compound & case & theory & remark & result \\
\hline
substrate-free Hf$_{0.5}$Zr$_{0.5}$O$_2$ film with a thickness of 6 cation layers, cut parallel to the (010) plane of the polar Pca21 crystal & polar axis c, Hf and Zr in alternate planes, 2×1 cell, bare, doped with 1 La for Hf and 1 interstitial H per 53 Å² cell, dopants in the second cation layer & r2SCAN+rVV10 & not checked against measurements & mean effective coordination number (ECoN) of La 6.6; average length of the bonds formed by lanthanum 2.428 Å; average Bader charge on the lanthanum atoms 2.17 e; shortest lanthanum–hydrogen distance 3.05 Å; average change in bond vectors far from the dopants 0.02 Å \\
amorphous In-Ga-Zn-O (In:Ga:Zn = 2:3:1) & O atom (neighbours Ga at 1.90 Å (which has 5 O), Ga at 1.98 Å (4 O), In at 2.11 Å (5 O), Zn at 2.20 Å (5 O); 2.47 Å from the defect) at an O vacancy (charge 0; the missing O was bonded to 2 In and 2 Ga; nearest metals Ga at 1.6 Å, In at 1.8 Å, In at 2.5 Å, Ga at 2.8 Å and Zn at 2.9 Å) & LAK ΔSCF on r2SCAN geometries & not checked against measurements; a learned potential made the glass & ΔBE(O 1s) relative to the O mean in the defect-free film 0.41 eV \\
non-crystalline In-Ga oxide of metal composition In:Ga = 2:1 & In atom (bonded to 5 O; to 6 O without the defect; 2.58 Å from the defect) at an O vacancy holding one H (charge +1; as H on metal; the missing O was bonded to 2 In and 1 Ga; nearest metals Ga at 1.9 Å, In at 2.3 Å, In at 2.6 Å, In at 3.2 Å and In at 3.4 Å) & DFT-r2SCAN & such values missed their lab check, which had only other elements; a learned potential made the glass; the sign means little, as η is near 1 & QCC C_Q for In-115 197 MHz; η (EFG) 0.93 \\
beta-Si$_3$N$_4$ & pair made of a nitrogen monovacancy and carbon incorporated on the silicon sublattice, on the N site with 3 Si neighbours at a mean 1.73 Å, net spin 0 μB at charge +3 and 1 μB at charge +2 & DFT-r2SCAN & one charge is never the lowest (negative U); such energies were too low in their lab check & E$_{em}$^vert (e⁻ capture, initial q = +3) 2.59 eV; vertical optical ionization energy, hole to the valence band, initial charge state +3 2.40 eV \\